Computed values

Q: What does r²SCAN give for the Rh-Pd-Ga compound RhPdGa (space group I4mm)?
A: The formation energy per atom is -0.5 eV per atom.